[DFT (PBEsol)] rhombohedral TaNbC2 (R-3m), (10-10) facet, film thickness 3.6 Å: mean distance to the nearest neighbour = 2.094 Å, distance between the film's outermost nuclei = 2.288 Å, shortest distance between two atoms = 2.069 Å
[r2SCAN meta-GGA] monoclinic Ga2Al2GeO8 (C2/m), (001) facet, film thickness 15.2 Å: mean distance to the nearest neighbour = 1.818 Å, distance between the film's outermost nuclei = 14.52 Å, shortest distance between two atoms = 1.731 Å
[DFT (PBE)] InSb, (110) film, about 9 Å thick, with N for the outermost Sb: mean distance to the nearest neighbour = 2.406 Å, height between the outermost atoms = 5.434 Å, distance from a replaced site to the nearest atom of the rest of the film = 2.142 Å
[DFT (PBE)] monoclinic CoPtNiAl3 (C2/m), (110) facet, film thickness 14.6 Å: mean distance to the nearest neighbour = 2.463 Å, distance between the film's outermost nuclei = 13.29 Å, shortest distance between two atoms = 2.338 Å
[DFT (PBEsol)] In2Al3As5 (Imm2), (100) surface, 6.2 Å film: mean distance to the nearest neighbour = 2.489 Å, distance between the film's outermost nuclei = 4.743 Å, shortest distance between two atoms = 2.430 Å
[DFT (PBE)] orthorhombic Ba2AlAs (Amm2), (010) facet, film thickness 12.7 Å: mean distance to the nearest neighbour = 3.046 Å, distance between the film's outermost nuclei = 10.33 Å, shortest distance between two atoms = 2.611 Å
[DFT (PBEsol)] trigonal InGaN2 (P3m1), (11-20) facet, film thickness 5.0 Å: mean distance to the nearest neighbour = 1.939 Å, distance between the film's outermost nuclei = 3.605 Å, shortest distance between two atoms = 1.848 Å
[r2SCAN+D3(BJ)] monoclinic TiSnSe2Te2 (Pm), atomically thin sheet, number of layers: 1: mean distance to the nearest neighbour = 2.666 Å, height between the outermost atoms = 3.422 Å, lattice constant a = 3.742 Å, lattice constant b = 6.839 Å
[DFT (PBE)] tetragonal MoNi (P4/nmm), (100) facet, film thickness 11.0 Å: mean distance to the nearest neighbour = 2.494 Å, distance between the film's outermost nuclei = 9.123 Å, shortest distance between two atoms = 2.447 Å
[DFT-LDA] rhombohedral Sn2AsI (R-3m), (11-20) facet, film thickness 4.2 Å: mean distance to the nearest neighbour = 2.786 Å, distance between the film's outermost nuclei = 2.368 Å, shortest distance between two atoms = 2.697 Å
[DFT (PBE)] trigonal Ga2NAs (P3m1), (11-20) facet, film thickness 7.3 Å: mean distance to the nearest neighbour = 2.054 Å, distance between the film's outermost nuclei = 6.713 Å, shortest distance between two atoms = 1.883 Å
[DFT (PBEsol)] trigonal LiCaGaAs2 (P3m1), (11-20) facet, film thickness 4.2 Å: mean distance to the nearest neighbour = 2.510 Å, distance between the film's outermost nuclei = 2.459 Å, shortest distance between two atoms = 2.370 Å
[DFT (PBEsol)] hexagonal AlCo (P-6m2), (11-20) facet, film thickness 5.4 Å: mean distance to the nearest neighbour = 2.356 Å, distance between the film's outermost nuclei = 4.296 Å, shortest distance between two atoms = 2.337 Å
[DFT (PBEsol)] SnS (Pnma), (010) surface, 8.1 Å film: mean distance to the nearest neighbour = 2.553 Å, distance between the film's outermost nuclei = 5.899 Å, shortest distance between two atoms = 2.509 Å
[DFT (PBEsol)] rhombohedral InScZnO4 (R3m), (11-20) facet, film thickness 6.8 Å: mean distance to the nearest neighbour = 1.971 Å, distance between the film's outermost nuclei = 5.267 Å, shortest distance between two atoms = 1.884 Å
[DFT (PBE)] orthorhombic TiPtSi (Pnma), (001) facet, film thickness 3.7 Å: mean distance to the nearest neighbour = 2.452 Å, distance between the film's outermost nuclei = 2.255 Å, shortest distance between two atoms = 2.361 Å
[DFT (PBEsol)] cubic V4GaS8 (F-43m), (001) facet, film thickness 9.6 Å: mean distance to the nearest neighbour = 2.274 Å, distance between the film's outermost nuclei = 7.511 Å, shortest distance between two atoms = 2.200 Å
[DFT (PBE)] WMo2AlN4 (Cm), (010) surface, 7.7 Å film: mean distance to the nearest neighbour = 1.924 Å, distance between the film's outermost nuclei = 6.426 Å, shortest distance between two atoms = 1.804 Å
[DFT (PBE)] monoclinic In2GaAl2As5 (Cm), (010) facet, film thickness 4.2 Å: mean distance to the nearest neighbour = 2.472 Å, distance between the film's outermost nuclei = 2.886 Å, shortest distance between two atoms = 2.423 Å
[DFT (PBE)] LaAgO2 (P63/mmc), (11-20) surface, 5.8 Å film: mean distance to the nearest neighbour = 2.106 Å, distance between the film's outermost nuclei = 3.625 Å, shortest distance between two atoms = 2.037 Å
[DFT (PBEsol)] RuIr (P4/mmm), (110) surface, 3.8 Å film: mean distance to the nearest neighbour = 2.538 Å, distance between the film's outermost nuclei = 1.693 Å, shortest distance between two atoms = 2.534 Å
[r2SCAN meta-GGA] rhombohedral MgScGaO4 (R3m), (11-20) facet, film thickness 8.2 Å: mean distance to the nearest neighbour = 1.933 Å, distance between the film's outermost nuclei = 6.901 Å, shortest distance between two atoms = 1.832 Å
[DFT (PBE)] Hf3Ge2 (P4/mbm), (100) surface, 7.2 Å film: mean distance to the nearest neighbour = 2.720 Å, distance between the film's outermost nuclei = 5.700 Å, shortest distance between two atoms = 2.648 Å
[DFT (PBEsol)] wurtzite ZnO, (10-10) facet, film thickness 11.2 Å: mean distance to the nearest neighbour = 1.918 Å, distance between the film's outermost nuclei = 9.379 Å, shortest distance between two atoms = 1.845 Å
[DFT (PBEsol)] hexagonal ZrWN2 (P-6m2), (11-20) facet, film thickness 7.3 Å: mean distance to the nearest neighbour = 2.078 Å, distance between the film's outermost nuclei = 6.094 Å, shortest distance between two atoms = 2.012 Å
[DFT (PBEsol)] monoclinic MgSiO3 (C2/m), (100) facet, film thickness 5.2 Å: mean distance to the nearest neighbour = 1.769 Å, distance between the film's outermost nuclei = 3.927 Å, shortest distance between two atoms = 1.634 Å
[DFT (PBEsol)] CoPtCu5 (Cm), (010) surface, 5.2 Å film: mean distance to the nearest neighbour = 2.396 Å, distance between the film's outermost nuclei = 3.844 Å, shortest distance between two atoms = 2.230 Å
[PBE+D3(BJ)] In2SeS (P63mc), sheet, 3 layers: mean distance to the nearest neighbour = 2.593 Å, height between the outermost atoms = 21.77 Å, mean spacing of the layers = 8.248 Å
[DFT (PBEsol)] W2Co2BP (Pmn21), (010) surface, 5.8 Å film: mean distance to the nearest neighbour = 2.196 Å, distance between the film's outermost nuclei = 5.594 Å, shortest distance between two atoms = 2.037 Å
[DFT (PBEsol)] L10 PdPt, (101) facet, film thickness 13.5 Å: mean distance to the nearest neighbour = 2.733 Å, distance between the film's outermost nuclei = 11.31 Å, shortest distance between two atoms = 2.716 Å
[r2SCAN meta-GGA] Ti3N2 (R-3c), (0001) surface, 7.2 Å film: mean distance to the nearest neighbour = 1.982 Å, distance between the film's outermost nuclei = 6.442 Å, shortest distance between two atoms = 1.906 Å
[DFT (PBE)] TaRuNiAl (P4mm), (110) surface, 10.7 Å film: mean distance to the nearest neighbour = 2.553 Å, distance between the film's outermost nuclei = 8.882 Å, shortest distance between two atoms = 2.458 Å